First-principles data

rev-vdW-DF2 gives WCl$_6$ adsorbed on the silicon-terminated (112) face of tetragonal WSi$_2$ already covered with 6.4 chlorine atoms per square nanometer (1.24 nm² surface supercell) (remark: the surface itself rearranges; it may split as it lands; a ligand has nearly left the adsorbed molecule; the layer has a lower arrangement that the search missed; may include a further rebuilding of the surface) a total net Bader charge summed over the adsorbate atoms of -0.58 e, a work function change upon adsorption, ΔΦ of 0.12 eV and an upper end of the adsorbate's harmonic vibrational spectrum of 396 cm⁻¹. rev-vdW-DF2 predicts that adsorbed SiH$_3$SiH$_2$ on NiSi(111) (mixed Ni/Si termination, Cl precoverage 6.9 nm⁻²) (1.16 nm² surface supercell) has a total net Bader charge summed over the adsorbate atoms of 0.21 e, a work function change upon adsorption, ΔΦ of -0.30 eV and an upper end of the adsorbate's harmonic vibrational spectrum of 2205 cm⁻¹. rev-vdW-DF2 predicts that Al(CH$_3$)$_2$ adsorbed on the ZrAl$_3$(110) surface, D0₂₃ structure, Al-terminated (remark: some starts fell apart, so it may be short-lived) has a total net Bader charge summed over the adsorbate atoms of -0.52 e, a work function change upon adsorption at one adsorbate per 1.47 nm² of -0.12 eV and an upper end of the adsorbate's harmonic vibrational spectrum of 2999 cm⁻¹. rev-vdW-DF2 gives CHCHC adsorbed on Si/Ti-terminated Ti5Si3(0001) (remark: the program warned about an electronic state) a total net Bader charge summed over the adsorbate atoms of -2.05 e, a work function change upon adsorption at one adsorbate per 1.44 nm² of -0.19 eV and an upper end of the adsorbate's harmonic vibrational spectrum of 2997 cm⁻¹. rev-vdW-DF2 gives Si$_2$H$_6$* on Si-terminated C54-TiSi$_2$(111) with 10.3 preadsorbed CH$_3$* per nm² (1.36 nm² surface supercell) (remark: the surface itself rearranges; the layer rearranges into a lower form than its reference; an adsorbed state may be short-lived; the layer has a lower arrangement that the search missed; may include a further rebuilding of the surface) a total net Bader charge summed over the adsorbate atoms of 0.00 e, a work function change upon adsorption, ΔΦ of 0.00 eV and an upper end of the adsorbate's harmonic vibrational spectrum of 2169 cm⁻¹. rev-vdW-DF2 gives CH$_3$O adsorbed on the Ir(211) surface precovered with 1.8 × 10^14 CH$_2$CHCH$_2$/cm² (1.09 nm² surface supercell) a total net Bader charge summed over the adsorbate atoms of -0.43 e, a work function change upon adsorption, ΔΦ of -0.06 eV and an upper end of the adsorbate's harmonic vibrational spectrum of 2982 cm⁻¹. rev-vdW-DF2 predicts that HCOOH adsorbed on Ru(0001) precovered with 2.0 CH2CHCHCH2 per nm² (1.02 nm² cell) has a total net Bader charge summed over the adsorbate atoms of -0.14 e, a work function change upon adsorption, ΔΦ of -0.31 eV and an upper end of the adsorbate's harmonic vibrational spectrum of 2964 cm⁻¹. rev-vdW-DF2 gives CHCHCH adsorbed on Ni-terminated δ-Ni2Si(100) (axes b < a < c) precovered with 15.3 Si per nm² (1.05 nm² cell) a total net Bader charge summed over the adsorbate atoms of -1.90 e, a work function change upon adsorption, ΔΦ of -0.20 eV and an upper end of the adsorbate's harmonic vibrational spectrum of 3028 cm⁻¹. r2SCAN+rVV10 predicts that N adatom on H-terminated Ge(110) (one H per top-layer Ge atom) (adsorbate surface density 0.74 × 10¹⁸ m⁻²) (remark: at best metastable, as a reacted form is lower in r2SCAN+rVV10; a bond of the surface opens) has a q$_{ads}$ (Bader, net) of -1.57 e, an adsorption-induced vacuum level shift of 0.01 eV and an adsorbate magnetic moment, Hirshfeld spin analysis, magnitude of 0.05 μB. rev-vdW-DF2 predicts that AlH(CH$_3$) on Al-terminated NiAl(100) has a total net Bader charge summed over the adsorbate atoms of -0.46 e, a work function change upon adsorption at one adsorbate per 1.0 nm² of 0.12 eV and an upper end of the adsorbate's harmonic vibrational spectrum of 3016 cm⁻¹. rev-vdW-DF2 gives Co(iPr-dad)2 adsorbed on Si-terminated CoSi2(111) precovered with 0.7 iPr-dad per nm² (1.49 nm² cell, iPr-dad: 1,4-diisopropyl-1,4-diazabutadiene) a total net Bader charge summed over the adsorbate atoms of 0.13 e, a work function change upon adsorption, ΔΦ of -0.51 eV and an upper end of the adsorbate's harmonic vibrational spectrum of 3071 cm⁻¹. rev-vdW-DF2 gives Ru(acac) adsorbed on Al/Ru-terminated RuAl(110) (acac: acetylacetonate) a total net Bader charge summed over the adsorbate atoms of -1.41 e, a work function change upon adsorption at one adsorbate per 1.01 nm² of -0.75 eV and an upper end of the adsorbate's harmonic vibrational spectrum of 3045 cm⁻¹. r2SCAN+rVV10 gives EtNH2 adsorbed on bare monoclinic HfO2(-111) (0.76 intact molecules per nm²) a q$_{ads}$ (Bader, net) of 0.07 e and an adsorption-induced vacuum level shift of -0.62 eV. rev-vdW-DF2 predicts that N(CH$_3$)$_2$-precovered (3.9 nm⁻²), Si-terminated TaSi$_2$(10$\bar{1}$2) with adsorbed Si$_3$H$_8$ (1.53 nm² surface supercell) (remark: an adsorbed state may be short-lived; it may split as it lands) has a total net Bader charge summed over the adsorbate atoms of 0.00 e, a work function change upon adsorption, ΔΦ of 0.08 eV and an upper end of the adsorbate's harmonic vibrational spectrum of 2159 cm⁻¹. rev-vdW-DF2 gives HCOO adsorbed on the (211) face of rhodium with an existing adlayer of 1.7 acac/nm² (1.78 nm² cell, acac: acetylacetonate) a total net Bader charge summed over the adsorbate atoms of -0.55 e, a work function change upon adsorption, ΔΦ of -0.04 eV and an upper end of the adsorbate's harmonic vibrational spectrum of 2931 cm⁻¹. r2SCAN+rVV10 predicts that EtOH adsorbed on fluorinated wurtzite ZnO(0001), with 5.6 bridging F per nm² (0.92 intact molecules per nm²) (remark: the slab has an unscreened polarization field; a bond of the surface opens) has a q$_{ads}$ (Bader, net) of 0.06 e and an adsorption-induced vacuum level shift of -0.28 eV. rev-vdW-DF2 gives CH3 adsorbed on Ru/Si-terminated CsCl-type RuSi(110) precovered with 7.2 Cl per nm² (0.97 nm² cell) (remark: the surface itself rearranges; the layer rearranges into a higher form than its reference, and a lower one may exist) a total net Bader charge summed over the adsorbate atoms of -0.58 e, a work function change upon adsorption, ΔΦ of -0.04 eV and an upper end of the adsorbate's harmonic vibrational spectrum of 3034 cm⁻¹. rev-vdW-DF2 predicts that HCOOH adsorbed on the Mo(110) surface precovered with 2.9 × 10^14 (CH$_3$)$_3$CN/cm² (1.75 nm² surface supercell) has a total net Bader charge summed over the adsorbate atoms of -1.05 e, a work function change upon adsorption, ΔΦ of -0.10 eV and an upper end of the adsorbate's harmonic vibrational spectrum of 3464 cm⁻¹. r2SCAN+rVV10 gives N$_2$ on clean MgO(100) (0.71 intact molecules per nm²) a q$_{ads}$ (Bader, net) of -0.04 e and an adsorption-induced vacuum level shift of -0.06 eV. rev-vdW-DF2 predicts that Me-amd adsorbed on Co(0001) (Me-amd: N,N'-dimethylacetamidinate) has a total net Bader charge summed over the adsorbate atoms of -0.47 e, a work function change upon adsorption at one adsorbate per 0.85 nm² of -1.59 eV and an upper end of the adsorbate's harmonic vibrational spectrum of 3076 cm⁻¹. rev-vdW-DF2 gives SiHCl$_2$ on the Si-terminated (111) surface of NiSi$_2$ precovered with 15.6 Ni/nm² (1.15 nm² surface supercell) a total net Bader charge summed over the adsorbate atoms of -0.08 e, a work function change upon adsorption, ΔΦ of -0.07 eV and an upper end of the adsorbate's harmonic vibrational spectrum of 1517 cm⁻¹. r2SCAN+rVV10 predicts that BF$_3$ adsorbate on bixbyite Y$_2$O$_3$(111) bearing 3.1 bridging F per nm² from fluorination (0.52 intact molecules per nm²) has a q$_{ads}$ (Bader, net) of -0.08 e and an adsorption-induced vacuum level shift of 0.36 eV. r2SCAN+rVV10 gives TaCl5 adsorbed on bare TiN(111), ending in Ti (coverage 1.08 per nm², intact) (remark: the program warned about an electronic state; may include a change of the slab's magnetic state; the slab's magnetism is unchecked; the slab's magnetism is probably much exaggerated; at best metastable, as a reacted form is lower in r2SCAN+rVV10) a q$_{ads}$ (Bader, net) of -2.72 e, an adsorption-induced work function change of 0.26 eV and an adsorbate magnetic moment, Hirshfeld spin analysis, magnitude of 0.46 μB. r2SCAN+rVV10 gives SnCl$_4$/m-ZrO$_2$($\bar{1}$11) (clean surface) (0.75 intact molecules per nm²) a q$_{ads}$ (Bader, net) of -0.16 e and an adsorption-induced vacuum level shift of 0.41 eV.